Calculated properties

indium zinc oxide (amorphous, 1 In per 3 Zn), Zn atom (bonded to 4 O; 2.35 Å from the defect) at interstitial H (charge -1; as a hydroxyl; nearest metals Zn at 2.2 Å, Zn at 2.4 Å, Zn at 2.4 Å, Zn at 2.4 Å and Zn at 2.4 Å) / r²SCAN (remark: not checked against measurements; a learned potential made the glass; it may ionize in a larger cell; metals trap two of the electrons, and in HSE06 such forms are almost never as stable as charge +1; without the cell's charged background, about 0.2 eV higher per unit of positive charge; with the core hole its sign may differ) / initial-state chemical shift of the Zn 1s binding energy from its mean in the defect-free film: 0.52 eV / initial-state ΔBE(Zn 1s) vs. the same atom without the defect: 0.19 eV
polar orthorhombic (Pca21) ZrO2 with Gd on 6.25% of the cation sites and compensating vacancies on 1.56% of the O sites, in-plane lattice fixed to the polar phase's (001) plane at -1% biaxial strain, most stable orientation of this phase, one Zr30Gd2O63 special quasirandom structure / HSE06 on r2SCAN+rVV10 geometries (remark: not checked against measurements; 4f levels left out) / calculated Eg (counting any defect levels): 5.09 eV
an O vacancy with added S near the interface of amorphous Al2O3 on amorphous InGaZnO4, 0.4 Å into the amorphous Al2O3 from interface 2 / HSE06 (remark: one site in one model; a metastable level; the glass itself may hold the carrier; the defect moves or rebonds away from this site; includes a wider rearrangement of the stack; its depth differs with its charge; this method missed its lab check) / Et − Ev (+4/+3), a-InGaZnO4: 1.94 eV
initially bare anatase TiO2(101), after adsorbing 2.6 HCl per nm², removal of one surface atom as H2O(g), 1.16 nm² cell / RPBE//r2SCAN+rVV10 (remark: not checked against measurements; an upper bound) / lowest removal energy found among the sites, with any ligands supplied by the surface: 0.56 eV